First-principles data

Cu(111) (clean surface), reaction [C6H6N]* + Ru(acac)2(CO)2 → acac* + [C6H6N]Ru(acac)(CO)2 (Ru(acac)2(CO)2 = bis(acetylacetonato)dicarbonylruthenium) at a full inhibitor layer of aniline (bound by aniline → C6H6N* + ½ H2; 5.4 per nm²), less one molecule per cell,, 1.48 nm² surface unit cell
functional: rev-vdW-DF2//r²SCAN+rVV10
remark: not checked against measurements; a surface atom is drawn up, over an unknown barrier; an inhibitor lifts off the surface, over an unknown barrier; from a constrained structure, not a true saddle
E_TS relative to the separated reactants: 2.46 eV
ΔE‡ (from the adsorbed state): 2.96 eV

α-cristobalite SiO₂(101) surface with a single-silanol density of 4.9 nm⁻², reaction O-H* + Ru(tmm)(CO)3 → O-Ru(CO)3(tmm·H)* (Ru(tmm)(CO)3 = tricarbonyl(trimethylenemethane)ruthenium) at a full inhibitor layer of (dimethylamino)trimethylsilane (bound by SiMe3(NMe2) + H* → SiC3H9* + C2H7N; 2.5 per nm²), less one molecule per cell,, 1.63 nm² surface unit cell
functional: rev-vdW-DF2//r²SCAN+rVV10
remark: not checked against measurements
E_TS relative to the separated reactants: 0.57 eV
ΔE‡ (from the adsorbed state): 1.20 eV
transition-state energy difference between the inhibited and uninhibited surfaces (inhibited − uninhibited, each at its best site): -0.03 eV
energy of the adsorbed products relative to the separated reactants: -0.43 eV

clean TiN(100), reaction [C4H9S]* + AlHMe2 → Me* + [C4H9S]AlHMe (AlHMe2 = hydridodimethylaluminium) at a full inhibitor layer of butanethiol (bound by BuSH → C4H9S* + ½ H2; 5.6 per nm²), 1.78 nm² surface unit cell
functional: r²SCAN+rVV10
remark: not checked against measurements; other bonds change too; the reference layer relaxed to a lower form; the top may be a constrained point on the way into the layer
E_TS relative to the separated reactants: 0.84 eV

aminated monoclinic HfO2(001), with 3.8 bridging NH2 and 3.8 bridging OH per nm², reaction N-H* + Ru(EtCp)2 → N-Ru(EtCp)* + EtCpH (Ru(EtCp)2 = bis(ethylcyclopentadienyl)ruthenium), 1.06 nm² cell
functional: ωB97M-V//r²SCAN+rVV10
remark: r2SCAN+rVV10 missed its lab check on barriers; the slab has a lower form
E_TS relative to the separated reactants: 1.73 eV

bare W(110), reaction Si(OH)(OtBu)3 → Si(OH)(OtBu)2* + OtBu* (Si(OH)(OtBu)3 = tris(tert-butoxy)(hydroxy)silane) at a full inhibitor layer of (dimethylamino)trimethylsilane (bound by SiMe3(NMe2) → SiC5H14N* + ½ H2; 2.0 per nm²), 1.48 nm² cell
functional: rev-vdW-DF2//r²SCAN+rVV10
remark: not checked against measurements; from a constrained structure, not a true saddle; the inhibitors move aside, over an unknown barrier
E_TS relative to the separated reactants: 6.12 eV
ΔE‡ (from the adsorbed state): 6.90 eV
transition-state energy difference between the inhibited and uninhibited surfaces (inhibited − uninhibited, each at its best site): 7.61 eV

bare Ru(0001), reaction Ru(tmm)(CO)3 → Ru(tmm)(CO)2* + CO* (Ru(tmm)(CO)3 = tricarbonyl(trimethylenemethane)ruthenium) at a full inhibitor layer of butyl(dimethylamino)dimethylsilane (bound by SiMe2(nBu)(NMe2) → SiC8H20N* + ½ H2; 1.9 per nm²), less one molecule per cell,, 1.57 nm² cell
functional: rev-vdW-DF2//r²SCAN+rVV10
remark: not checked against measurements
E_TS relative to the separated reactants: -3.18 eV
ΔE‡ (from the adsorbed state): 0.13 eV
transition-state energy difference between the inhibited and uninhibited surfaces (inhibited − uninhibited, each at its best site): 0.15 eV
energy of the adsorbed products relative to the separated reactants: -3.22 eV